Simulation summary

TiN in Fm-3m, No. 225, substitutional Ni on the Ti site at the coherent (111) twin boundary with the mirror plane on the cation layer by r2SCAN => magnetic moment of Ni at the site nearest the fault plane 0.86 μ_B
Rh in Fm-3m, No. 225, foreign Ni atom on the (111) crystal face, unreconstructed, with the B step (close-packed, with a triangular microfacet), on the vicinal (332) surface with terraces 12.3 Å wide, one Ni per 8.0 Å of step, with Ni as an adatom on the terrace, in an hcp hollow by LDA on rescaled PBEsol geometries => Ni site moment, m(Ni) 0.0 μ_B